First-principles data

When V_O in low-density a-InGaZnO4 (5.24 g/cm³) (independent structural model 2 with 168 atoms) is calculated with r2SCAN + transition-state theory (remark: a learned potential made the glass; not checked against measurements), the log10 of the defect's diffusivity in cm²/s (charge +2, at 100 °C) is -20.8, the log10 of the defect's diffusivity in cm²/s (charge +2, at 200 °C) is -16.9, the log10 of the defect's diffusivity in cm²/s (charge +2, at 300 °C) is -14.3 and the log10 of the defect's diffusivity in cm²/s (charge +2, at 400 °C) is -12.5.